## sapphire (aluminium oxide), pair made of a H interstitial defect and La at the Al position (H_i–La_Al), charge -1, atom: Al with 6 O at 1.74 to 2.14 Å, 3.4 Å from the defect
PBEsol ΔSCF on r2SCAN geometries results
remark: such values missed their lab check, which had only other elements
core-level Al 2p binding-energy shift (relative to the perfect crystal): -0.67 eV